Calculated properties

According to r2SCAN meta-GGA, molybdenum silicide (MoSi) [Cmcm] has an electrical resistivity at 300 K of 20.8 μΩ·cm.
According to r2SCAN meta-GGA, Zn3Se2Te [C222] (remark: without LO-TO splitting) has a top zone-centre optical mode of 218 cm-1.
At the DFT-LDA level, antiperovskite Co3InN shows a net magnetization of 0.48 μB/atom.
According to HISS, PbNbP2O8 [C2/m] has an average volume per atom of 13.8 Å³/atom.
At the r2SCAN+D3(BJ) level, TaMoS3Te [P3m1] (biaxially strained by -1% in the (0001) plane) (remark: doubtful: two programs disagree under rVV10) shows a net magnetization of 0.14 μB/atom.
According to PET-OMat-S (machine-learned potential), CuAgHgSiTe4 [I-4] has an average volume per atom of 30.5 Å³/atom.
According to LAK, C54 RuAl2 (-0.75% axial strain in the [010] direction) has a strain energy of 0.785 meV atom⁻¹ and an axial stress under uniaxial loading (tensile positive) of -2.372 GPa.
According to DFT-LDA, Zr3S5Te [P3m1] (at 1.5 GPa) has an average volume per atom of 21.4 Å³/atom.
According to HISS, GaAl3N3P [Amm2] has a calculated bandgap energy of 0.81 eV.
According to GGA-PBEsol, CdCN2 [I-42d] (-0.75% biaxial strain in the (100) plane) (remark: without LO-TO splitting) has a top zone-centre optical mode of 2064 cm-1.
At the HSE06 hybrid DFT level, Pd9AgAu2 intermetallic [P-3m1] shows an average volume per atom of 15.5 Å³/atom.
Measurements on unstrained SrRuO3 (GdFeO3-type orthorhombic perovskite, Pnma) find a saturation moment per atom of 0.32 μB (approximate). According to HSE06 hybrid DFT, monostrontium ruthenate [I4/mcm] (+2% axial strain in the [001] direction) has a net magnetization of 0.40 μB/atom.
At the r2SCAN meta-GGA level, η-AuSn4 [Ccce] (-1.5% axial strain in the [100] direction) shows a lowest zone-center optical phonon frequency (negative if imaginary) of 34.13 cm-1.
At the TASK level, tellurium disulfide [C2] shows a calculated bandgap energy of 2.07 eV.
According to GGA-PBEsol, magnesium gallium hafnium oxide (MgGa2HfO6) [R3] (-1.2% axial strain in the [11-20] direction) has a strain energy of 1.026 meV atom⁻¹ and an axial stress under uniaxial loading (tensile positive) of -2.578 GPa.
According to PET-OMAD-S (machine-learned potential), Mg2Zn3Al intermetallic [R-3m] (biaxially strained by +1.6% in the (0001) plane) has a lowest zone-center optical phonon frequency (negative if imaginary) of 62.56 cm-1.